Calculated properties

| Crystal | Symmetry | Functional | Atomic volume [Å³/atom] |
|---|---|---|---|
| Ir₂Pt₁₂Rh | I4/m, No. 87 | r2SCAN | 15.1 |
| RhY₃ | Pnma, No. 62 | r2SCAN | 27.3 |
| CuMgO₄Si | Imma, No. 74 | PBEsol | 9.6 |
| MnPd₂Pt₂Zn₃ | Pmmm, No. 47 | HSE06 | 14.5 |
| Ge₂HgS₂ | R3̄m, No. 166 | r2SCAN | 24.2 |
| Ge₂SSe₃Sn₂ | Cm, No. 8 | PBEsol | 23.4 |
| Sc3Ru2Al | P4/mmm | r2SCAN+SOC | 17.4 |
| MgAlInSnO6 | R3 | LDA | 10.6 |
| SrCaScAgTe4 | P2/m | TPSS | 30.7 |
| NaMn3O6 | C2/m | SevenNet-0 (machine-learned potential) | 13.2 |
| C₄MoTa₄ | I4/m, No. 87 | PBEsol | 11.7 |
| Al₈FeMnPd₄ | P2/m, No. 10 | PBEsol | 14.6 |